At the level of a mean-field microkinetic model on rev-vdW-DF2 (worse than guessing on published processes), Ni deposition on the (111) face of Ni via thermal ALD half-cycles of Ni(acac)2 and CH3CH2OH (doses: 10 Pa for 2 s then 100 Pa for 10 s, with 5 s purges, acac: acetylacetonate) (remark: this model missed its lab check; may miss an oxide, with no Hubbard U; the model has no sink for the precursor's carbon, so any that stays limits growth; no growth of Ni, with solid C favoured; that may be false, as this functional puts deposition too far uphill) shows a net Ni growth per cycle (100 °C) of 0.00 atoms/nm², a net Ni growth per cycle (200 °C) of 0.00 atoms/nm², a net Ni growth per cycle (300 °C) of 0.00 atoms/nm² and a net Ni growth per cycle (400 °C) of 0.00 atoms/nm².

At the finite-field PBEsol level, those unreacted O-H bonds that were held in place (5 per cell) around the step O-H* + Hf(MeCp)2Me(OMe) → O-Hf(MeCp)2Me* + MeOH on low-cristobalite SiO2(101) (single-silanol coverage: 4.9 nm⁻²) (cell covering 1.6 square nanometres) (remark: not checked against measurements; the product may have lower forms; each bond is taken as a local mode) shows a summed infrared intensity of their stretches (after the step, field normal to the surface) of 62 km/mol.

At the GGA-PBEsol level, Mg at the bcc W Σ9 (114)[1-10] symmetric tilt GB (1 solute atom per 0.85 nm²) (remark: only its sign in r2SCAN was checked against measurements) shows a Rice-Wang change in the work of separation per solute atom (negative if embrittling) (solute at its most stable site on either fracture surface) of -1.41 eV.

According to HSE06 hybrid DFT, a Mo-for-Al substitution in wurtzite AlN in P63mc (charge -1, spin 2, about C1 symmetry, nucleus: N with 3 Al at 1.82 to 1.84 Å and 1 Mo at 2.18 Å, 2.18 Å from the atom with the most spin) (remark: the sign means little, as η is near 1) has a quadrupole coupling eQVzz/h of ¹⁴N of 0.32 MHz and a field-gradient asymmetry η of 0.94.